First-principles data

[GGA-PBEsol] ZnSnN2 (R3m), +2% biaxial strain in the (0001) plane: E(ε) − E(0) = 9.944 meV atom⁻¹, average of the two in-plane principal stresses (tension taken as positive) = 5.873 GPa
[PET-OMat-S (machine-learned potential)] LiCuZr4Sb6 (I-42m), -3% axial strain in the [110] direction: E(ε) − E(0) = 3.835 meV atom⁻¹, stress along the uniaxial loading direction (positive for tension) = -1.798 GPa